formula  space group  system  functional  remark  result
hydroxyl-terminated monoclinic-phase HfO₂(001) carrying 7.6 bridging OH groups per nm², after 1.9 OH groups per nm² were each replaced by one F  -  1.05 nm² surface cell  r2SCAN+rVV10  -  mean Bader charge before the modification (surface Hf bonded to 1 F of the added atoms) 2.70 e; mean Bader charge after the modification (surface Hf bonded to 1 F of the added atoms) 2.72 e; mean length of the intact back bonds to O before the modification (surface Hf bonded to 1 F of the added atoms) 2.123 Å; mean length of the intact back bonds to O after the modification (surface Hf bonded to 1 F of the added atoms) 2.117 Å
β-Ga2O3  C2/m  interstitial F, charge -1, no free-carrier scattering, 1e20 defects/cm³, averaged over directions  r2SCAN + T-matrix and Boltzmann transport  this method missed its lab check on dopants that give free carriers; the defect's scattering is probably a little low; probably a little high, from the phonon mesh  reduction of the lattice thermal conductivity at 300 K 14 %; added thermal resistivity at 300 K 8.4 m K/kW
amorphous GaZnO_x (Ga/Zn = 5/1)  -  O atom (bonded to 2 Ga and 1 Zn at 1.86 to 1.95 Å), quenched sample no. 1, free of defects  LAK on r2SCAN geometries  such values missed their lab check; a learned potential made the glass  quadrupole coupling C_Q of ¹⁷O 4.21 MHz
polar orthorhombic (Pca21) Hf0.5Zr0.5O2 with Ni on 6.25% of the cation sites and compensating vacancies on 3.12% of the O sites  -  stress-free, one quasi-random Hf15Zr15Ni2O62 cell, single domain, axis 1 the long one and 3 along the polarization as counted from fluorite  hybrid DFT (HSE06)  not checked against measurements  piezoelectric constant d33 -0.6 pm/V; piezoelectric constant d31 -2.5 pm/V; piezoelectric constant d32 -1.9 pm/V; piezoelectric constant d15 -1.7 pm/V; piezoelectric constant d24 7.5 pm/V; piezoelectric constant d33,f of a clamped film (along c) -1.88 pm/V
amorphous InGaZnO_x (In/Ga/Zn molar ratio 2/2/1)  -  O atom (bonded to 2 In, 1 Ga and 1 Zn; 3.86 Å from the defect) at interstitial H (charge -1; as a hydroxyl; nearest metals Ga at 2.4 Å, In at 2.6 Å, In at 2.6 Å, In at 2.6 Å and In at 2.9 Å)  DFT (r2SCAN)  not checked against measurements; a learned potential made the glass; it may ionize in a larger cell; metals trap two of the electrons, and in HSE06 such forms are almost never as stable as charge +1; without the cell's charged background, about 0.2 eV higher per unit of positive charge; with the core hole its sign may differ  initial-state O 1s binding-energy shift (relative to its element's mean in the defect-free film) -0.07 eV; initial-state O 1s binding-energy shift (relative to the same atom without the defect) -0.17 eV
monoclinic ZrO₂  -  Cl substitutional on O, charge-state-specific ground-state geometry  DD-r2SCAN  not checked against measurements  relaxation volume (charge +1, Fermi level at the valence band top) 1.0 Å³; relaxation volume (charge +1, Fermi level at the conduction band bottom) 1.3 Å³; slope of the formation energy with tensile biaxial strain in the (001) plane (charge +1, Fermi level at the valence band top) -216 meV/%; slope of the formation energy with tensile strain under uniaxial stress along [100] (charge +1, Fermi level at the valence band top) 45 meV/%
clean (110) facet of Mo  -  reaction [C4H7O]* + Ru(tmm)(CO)3 → [C4H7O]Ru(tmm)(CO)2* + CO (Ru(tmm)(CO)3 = tricarbonyl(trimethylenemethane)ruthenium) at a full inhibitor layer of butanal (bound by butanal → C4H7O* + ½ H2; 5.9 per nm²), less one molecule per cell,, 1.54 nm² supercell  optB88-vdW//r2SCAN+rVV10  not checked against measurements; from a constrained structure, not a true saddle  transition-state energy (relative to the separated reactants) 2.26 eV; activation barrier (from the adsorbed state) 2.75 eV
reaction cyclo[CCCHCHCH]* → CHCHCHCC* on Ni-terminated δ-Ni2Si(100) (axes b < a < c)  -  -  rev-vdW-DF2  this method missed its lab check  activation barrier from the adsorbed reactant 1.30 eV
deposition of MoSi₂(s) from MoCl₅(g) and 13/8 Si₂H₆(g), releasing 5/4 SiCl₄(g) and 39/8 H₂(g)  -  -  CCSD(T) with measured sublimation enthalpies and rev-vdW-DF2's formation energy of the solid  -  reaction enthalpy at 298 K -7.19 eV
Ni1 Si2  #225  isolated 4.04 nm thick (111) slab, [12̄1] transport at 300 K, 39 atomic layers, two Si-terminated surfaces with an as-cut outer Si–Ni interlayer distance of 0.78 Å  PBEsol on rescaled r2SCAN geometries  not checked against measurements  ballistic conductance per width (Fermi level shifted by -0.2 eV) 22.6 G₀/nm; ballistic conductance per width (Fermi level shifted by -0.1 eV) 24.3 G₀/nm; ballistic conductance per width (Fermi level shifted by +0.1 eV) 28.5 G₀/nm; ballistic conductance per width (Fermi level shifted by +0.2 eV) 30.1 G₀/nm
clean Cu(111) single-crystal surface  -  ordered monolayer of the amine C18H39N (R-NH2 → RNH2*, R = octadecyl), 4.55 molecules per square nanometre, with 1 in the computational cell  optB88-vdW on rev-vdW-DF2 geometries  not checked against measurements; noisy by about 0.05 eV  work function of the uncoated surface 5.08 eV
gas-phase reaction BiH → Bi + H  -  -  ωB97M-V//PBE0-D3(BJ)  not checked against measurements; spin-orbit coupling is treated only roughly  bond dissociation enthalpy at 298 K 212.1 kJ/mol; Gibbs energy of reaction at 298 K and 1 bar 186 kJ/mol; Gibbs energy of reaction at 500 K and 1 bar 168 kJ/mol; Gibbs energy of reaction at 700 K and 1 bar 149 kJ/mol
native oxide of tungsten, modeled as amorphous WO₃ with 4.1 OH per nm²  -  reaction RuCp2 → C10H9Ru* + H* (by C-H scission; RuCp2 = bis(cyclopentadienyl)ruthenium), 1.46 nm² supercell  r2SCAN+rVV10  one patch of a glass that a learned potential made  length of the new H-O bond in the product 0.98 Å; length of the new C-W bond in the product 2.14 Å
clean Si(001)-2×1  -  band of the Ge-Si stretch of SiH2 bonded to C and Ge (one mode per cell) at the reacting site after the step SiH3CH3(g) → SiH2CH3* + H* (at neighbouring atoms of two dimers in one row (bare Si and bare Ge)), 2.4 nm² cell  rev-vdW-DF2  the product may have lower forms  harmonic wavenumber 337 cm-1
reaction CH₃NCH* → CH₃NC* + H* on Ru/Si-terminated CsCl-type RuSi(110)  -  -  harmonic transition-state theory on rev-vdW-DF2  this method missed its lab check on barriers  log10 of the forward rate constant in s⁻¹ (200 °C) 3.7; log10 of the forward rate constant in s⁻¹ (300 °C) 5.3; log10 of the forward rate constant in s⁻¹ (400 °C) 6.4; log10 of the backward rate constant in s⁻¹ (300 °C, per site at unit coverages) 3.6
reaction Al(N(CH3)2)(iPr-amd)* → Al(N(CH3)2)* + iPr-amd* on Al/Co-terminated CoAl(110)  -  iPr-amd: N,N'-diisopropylacetamidinate  rev-vdW-DF2  this method missed its lab check; the program warned about an electronic state  activation barrier from the adsorbed reactant 1.05 eV